{"compound": "Ti2Sn3S2Se8", "space_group": "P3m1", "method": "r2SCAN+D3(BJ)", "formation energy [eV per atom]": -0.79}
{"compound": "tetragonal VTi2Si2", "space_group": "#127", "method": "SCAN+rVV10", "remark": "doubtful: it includes the strain energy of another functional's geometry", "formation energy [eV per atom]": -0.74}